DFT (PBEsol) gives the Σ17 (530)[001] symmetric tilt grain boundary in rock-salt MgO (remark: from thin grains and few k-points, so it can be tenths of an eV off; a lower structure may exist) a calculated band gap of 3.36 eV.
HSE06 on r2SCAN geometries predicts that an ordered alloy with Y on 1 of 2 Al sites in AlN [P63mc] (wurtzite structure, neutral AlYN2 cell of symmetry P3m1, Y fills whole (0001) planes, in shear on (10-10) along [-12-10], other stresses relaxed) (remark: on a coarse k-mesh that may miss the band edges) has a band gap (from the highest filled to the lowest empty level, so zero if the guest adds carriers, at r2SCAN's highest stress) of 2.81 eV.
DFT (r2SCAN) predicts that SiC (carborundum) [P6$_3$mc] (4H polytype, in shear on (11-20) along [0001], other stresses relaxed) (remark: on a k-mesh that may miss the band edges) has a calculated band gap (at 0% shear strain) of 2.61 eV, a calculated band gap (at 1.4% shear strain) of 2.56 eV, a calculated band gap (at 3.5% shear strain) of 2.44 eV, a calculated band gap (at 7% shear strain) of 2.18 eV, a calculated band gap (at 10.5% shear strain) of 1.89 eV and a calculated band gap (at 14% shear strain) of 1.57 eV.
DFT (r2SCAN) predicts that HfO$_2$ (hafnium dioxide) [P2$_1$/c] (baddeleyite structure, axes a < b < c, β = 100°, in compression along [001], other stresses relaxed) (remark: on a k-mesh that may miss the band edges) has a calculated band gap (at 18% compressive strain) of 2.24 eV.
DFT (r2SCAN) gives brittle cleavage along a (100) sheet of Bi solutes occupying Si lattice sites in Si (elemental silicon) [Fd$\bar{3}$m] (1.69 Bi per nm² or 1 per 4 primitive cells of the plane, neutral cell, cut between atomic planes 1.36 Å apart) (remark: on a k-mesh that may miss the band edges) a calculated band gap (at a rigid opening of 0.25 Å) of 0.00 eV, a calculated band gap (at a rigid opening of 0.45 Å) of 0.00 eV, a calculated band gap (at a rigid opening of 0.54 Å) of 0.00 eV, a calculated band gap (at a rigid opening of 0.65 Å) of 0.00 eV, a calculated band gap (at a rigid opening of 0.9 Å) of 0.00 eV and a calculated band gap (at a rigid opening of 1.4 Å) of 0.00 eV.
DFT (r2SCAN) predicts that Ge (germanium) [Fd$\bar{3}$m] (under a constant hydrostatic pressure of 8 GPa, in shear on (111) along [11-2], other stresses relaxed, stress and strain counted from the hydrostatic state) (remark: on a k-mesh that may miss the band edges) has a calculated band gap (at 0% shear strain) of 0.67 eV, a calculated band gap (at 1.4% shear strain) of 0.52 eV, a calculated band gap (at 3.5% shear strain) of 0.29 eV, a calculated band gap (at 7% shear strain) of 0.00 eV, a calculated band gap (at 10.5% shear strain) of 0.00 eV and a calculated band gap (at 14% shear strain) of 0.00 eV.
HSE06 on r2SCAN geometries gives Ga$_2$O$_3$ (gallia) [C2/m] (β-gallia-type structure, axes b < c < a, β = 104°, in tension along [001], other stresses relaxed) (remark: on a coarse k-mesh that may miss the band edges) a band gap (at r2SCAN's highest stress) of 3.90 eV.
DFT (r2SCAN) predicts that C (carbon) [Fd$\bar{3}$m] (in shear on (001) along [110], other stresses relaxed) (remark: on a k-mesh that may miss the band edges; past the first instability in r2SCAN) has a calculated band gap (at 21% shear strain) of 0.95 eV, a calculated band gap (at 21.5% shear strain) of 0.70 eV, a calculated band gap (at 21.9% shear strain) of 0.34 eV and a calculated band gap (at 22.3% shear strain) of 0.14 eV.
DFT (r2SCAN) gives cleavage fracture on (10$\bar{1}$0) planes in Al$_2$O$_3$ (aluminium oxide) [R$\bar{3}$c] (corundum-type structure, cut between atomic planes 1.15 Å apart, with O outermost on both sides) (remark: on a k-mesh that may miss the band edges) a calculated band gap (at a rigid opening of 0.15 Å) of 6.90 eV, a calculated band gap (at a rigid opening of 0.3 Å) of 6.47 eV, a calculated band gap (at a rigid opening of 0.45 Å) of 5.94 eV, a calculated band gap (at a rigid opening of 0.52 Å) of 5.67 eV, a calculated band gap (at a rigid opening of 0.6 Å) of 5.37 eV and a calculated band gap (at a rigid opening of 0.8 Å) of 4.62 eV.
hybrid DFT (HSE06) predicts that the (311) twin boundary in rutile SnO2 (remark: from thin grains and few k-points, so it can be tenths of an eV off) has a calculated band gap of 2.58 eV, a highest occupied level relative to the bulk valence band maximum of 0.28 eV and a lowest empty level relative to the bulk conduction band minimum of -0.04 eV.
DFT (r2SCAN) predicts that an ordered alloy with Si substituting for 1 of 8 N atoms in GaN (gallium(III) nitride) [P6$_3$mc] (wurtzite structure, neutral Ga8N7Si cell of symmetry P3m1, in tension along [0001], other stresses relaxed) (remark: on a k-mesh that may miss the band edges) has a calculated band gap (from the highest filled to the lowest empty level, so zero if the guest adds carriers, at 9.6% tensile strain) of 0.00 eV, a calculated band gap (from the highest filled to the lowest empty level, so zero if the guest adds carriers, at 10% tensile strain) of 0.00 eV, a calculated band gap (from the highest filled to the lowest empty level, so zero if the guest adds carriers, at 10.3% tensile strain) of 0.00 eV and a calculated band gap (from the highest filled to the lowest empty level, so zero if the guest adds carriers, at 12.5% tensile strain) of 0.00 eV.
DFT (r2SCAN) predicts that an ordered alloy with Mg substituting for 1 of 8 Ga atoms in GaAs (gallium(III) arsenide) [F$\bar{4}$3m] (neutral Ga7MgAs8 cell of symmetry F-43m, in tension along [111], other stresses relaxed) (remark: on a coarse k-mesh that may miss the band edges) has a band gap (from the highest filled to the lowest empty level, so zero if the guest adds carriers, at r2SCAN's highest stress) of 0.00 eV.